Computed values

According to r2SCAN meta-GGA, intermetallic V₄NiRu₅ (P4/mmm) has a reflectance (450 nm) of 66 %, a reflectance (550 nm) of 63 %, a reflectance (633 nm) of 62 % and a reflectance (650 nm) of 62 %.

According to r2SCAN meta-GGA, intermetallic Sr₃Pd₃Zn (Cmcm) has a reflectance (450 nm) of 43 %, a reflectance (550 nm) of 49 %, a reflectance (633 nm) of 50 % and a reflectance (650 nm) of 51 %.

At the r2SCAN meta-GGA level, intermetallic EuCo₂Al₉ (P6/mmm) shows a reflectance (450 nm) of 55 %, a reflectance (550 nm) of 59 %, a reflectance (633 nm) of 59 % and a reflectance (650 nm) of 59 %.

At the r2SCAN meta-GGA level, intermetallic Ca₂Zn₆In (P3̄m1) shows a reflectance (450 nm) of 66 %, a reflectance (550 nm) of 73 %, a reflectance (633 nm) of 77 % and a reflectance (650 nm) of 78 %.

According to r2SCAN meta-GGA, ThCr2Si2-type KNi₂Se₂ has a reflectance (450 nm) of 40 %, a reflectance (550 nm) of 30 %, a reflectance (633 nm) of 25 % and a reflectance (650 nm) of 25 %.

At the r2SCAN meta-GGA level, Ba2Zn6GaAl (C2/m) shows a reflectance (450 nm) of 59 %, a reflectance (550 nm) of 60 %, a reflectance (633 nm) of 59 % and a reflectance (650 nm) of 59 %.

According to r2SCAN meta-GGA, intermetallic CaCuAg (P2₁/c) has a reflectance (450 nm) of 56 %, a reflectance (550 nm) of 67 %, a reflectance (633 nm) of 69 % and a reflectance (650 nm) of 70 %.

At the r2SCAN meta-GGA level, yttrium scandium palladium oxide (Y₂ScPdO) (P4/mmm) shows a reflectance (450 nm) of 37 %, a reflectance (550 nm) of 54 %, a reflectance (633 nm) of 45 % and a reflectance (650 nm) of 43 %.